According to r2SCAN, Os2ThSi2 [#139] has a real part of the dielectric function at 633 nm of 8.5 and an imaginary part of the dielectric constant at a wavelength of 633 nm of 8.4.
According to r2SCAN, MnCrAs2 [#164] has a heat of formation of -0.43 eV atom⁻¹.
At the r2SCAN level, ZnAuCa3 [#12] shows a ⟨q_Bader⟩(Ca) of 1.12 e, a ⟨q_Bader⟩(Au) of -1.98 e and a ⟨q_Bader⟩(Zn) of -1.39 e.
At the r2SCAN level, Al6ZnCu10 [#162] shows a ⟨q_Bader⟩(Cu) of -0.85 e, a ⟨q_Bader⟩(Zn) of -0.54 e and a ⟨q_Bader⟩(Al) of 1.51 e.
At the r2SCAN+U level, LiW6CCl18 [P1] shows an incompressibility of 12 GPa.
According to r2SCAN, the 237Np Mössbauer spectrum of Np2Fr2O7 [#12] has a δ(Np) relative to NpAl2 of -52 mm/s.
According to r2SCAN, Fe4Ni3Pd [Pmma] has a DOS at EF of 0.60 per eV per atom.
At the r2SCAN level, Ni6GeAs [#123] shows a (ρλ)_max (worst transport axis) of 20.4 ×10⁻¹⁶ Ω m².
At the r2SCAN level, CaZnGa2Al [I-4m2] shows an ωp of 5.09 eV, a Fermi-surface rms average of vF of 10.2 ×10⁵ m/s, a product of resistivity and mean free path of 20.0 ×10⁻¹⁶ Ω m², a plasma frequency along the direction where it is lowest of 3.42 eV, a Drude plasma energy (maximum over directions) of 5.74 eV and a product of bulk resistivity and mean free path (ρ0λ) along the optimal axis of 16.0 ×10⁻¹⁶ Ω m².
At the r2SCAN level, NbTaSc2Ge2 [#115] (remark: metallic, and in good metals electrons carry most of the heat) shows a Pugh's ratio B/G of 2.48, a longitudinal elastic wave velocity (vl) of 5.06 km s⁻¹, a transverse elastic wave velocity vt of 2.59 km s⁻¹, a mean sound speed of 2.90 km s⁻¹, a TD of 324 K and a minimum lattice thermal conductivity κ_min of 0.80 W m⁻¹ K⁻¹.
According to r2SCAN, Ru5Sc2GeB2 [#127] has a magnitude of the Ge quadrupole coupling constant of 36.7 MHz, a highest Ge NQR frequency of 6.11 MHz, a boron electric field gradient (Vzz) of -0.08 ×10²¹ V/m², a ηQ(B) of 0.85, a magnitude of the B quadrupole coupling constant of 0.080 MHz and a highest B NQR frequency of 0.044 MHz.
According to r2SCAN+U+rVV10, FeCa2O3Br [#129] has a stiffness matrix element C11 of 156 GPa, a stiffness matrix element C12 of 82.1 GPa, a stiffness matrix element C13 of 26.0 GPa, a stiffness matrix element C33 of 47.4 GPa, a stiffness matrix element C44 of 31.0 GPa and a stiffness matrix element C66 of 72.9 GPa.
At the r2SCAN+rVV10 level, ZnK2Cl4 [#62] shows a zinc electric field gradient (Vzz) of -1.49 ×10²¹ V/m², a ηQ(Zn) of 0.58, a magnitude of the Zn quadrupole coupling constant of 4.41 MHz and a highest Zn NQR frequency of 1.25 MHz.
At the r2SCAN level, In2VHf3C2 [#156] shows a vanadium electric field gradient (Vzz) of 1.39 ×10²¹ V/m², a ηQ(V) of 0.79, a magnitude of the V quadrupole coupling constant of 1.75 MHz and a highest V NQR frequency of 0.350 MHz.
According to r2SCAN, SnCdP14 [#62] has a ΔE(VB1–VB2) of 0.00 eV.
According to r2SCAN, AuPtPdNi [#99] has a heat of formation of -0.05 eV atom⁻¹.